DFT (PBEsol) predicts that LaSc2AlO6 (space group R32) has a conduction-band effective mass of 0.54 mₑ.
DFT (PBE) predicts that ZrRuN2 (space group R-3m) has a calculated lowest direct band-gap energy E_dir of 0.700 eV.
SevenNet-l3i5 (machine-learned potential) predicts that Cu2MnN2 (space group P-3m1) (remark: doubtful: it relaxed to a cell whose proportions differ from the given one's by over 8%) has a volume per atom of 10 Å^3/atom.
PBE0@PBE gives YNbO4 (space group P21/c) (+2.4% uniaxial deformation along [001]) a calculated bandgap of 4.6 eV. Measurements on unstrained YNbO4 (C2/c) find an optical gap of 4.3 eV (luminescence excitation spectrum).
LAK predicts that In2YAlN4 (space group Cm) has a conduction-band effective mass of 0.19 mₑ.
SevenNet-l3i5 (machine-learned potential) gives AgCo2Ni (space group I4/mmm) an elastic stiffness constant C44 of 90.43 GPa, a Voigt-Reuss-Hill Poisson ratio ν_VRH of 0.340, a longitudinal acoustic velocity (polycrystalline average) of 5.365 km s⁻¹, a S-wave velocity of the polycrystalline material of 2.645 km s⁻¹ and a Debye temperature from elastic constants of 379.2 K.
DFT (r2SCAN) gives ordered W0.5Mo0.5SeTe (space group P3m1) (under biaxial strain of +2.25% in the (0001) plane) a calculated bandgap of 0.6 eV.
WC gives RhAl4 (space group I4/m) (with the lattice vectors of CoAl4) a calculated bandgap of 0.0 eV.